a shorted HfO2 FeCAP (Pca21 phase, (001) orientation) with NiSi2(110) on both sides (8 cation planes thick, fluorite-type NiSi2 strained to fit the film, abrupt single-domain model, polarization counted from cubic fluorite, polarized from bottom to top, with one O moved from the film's outermost layer into the electrode at the bottom interface, one per 79 Å², neutral cell) was studied in PBEsol on r2SCAN+rVV10 geometries (remark: the same calculation in r2SCAN+rVV10 missed its lab check), where its energy cost of moving the O atom from the film into the electrode equals 2.52 eV.

a ferroelectric Pca2_1 ZrO2(001) film sandwiched between Mo(110) electrodes under short-circuit conditions (8 cation planes thick, bcc Mo strained to fit the film, abrupt single-domain model, polarization counted from cubic fluorite, polarized from bottom to top, with one O moved from the film's outermost layer into the electrode at the top interface, one per 80 Å², neutral cell) was studied in LDA on r2SCAN+rVV10 geometries (remark: the same calculation in r2SCAN+rVV10 missed its lab check), where its energy cost of moving the O atom from the film into the electrode equals 2.10 eV.

a ferroelectric Pca2_1 HfO2(001) film sandwiched between W(110) electrodes under short-circuit conditions (8 cation planes thick, bcc W strained to fit the film, abrupt single-domain model, polarization counted from cubic fluorite, polarized from bottom to top, with one O moved from the film's outermost layer into the electrode at the top interface, one per 79 Å², neutral cell) was studied in LDA on r2SCAN+rVV10 geometries (remark: the same calculation in r2SCAN+rVV10 missed its lab check), where its energy cost of moving the O atom from the film into the electrode equals 2.94 eV.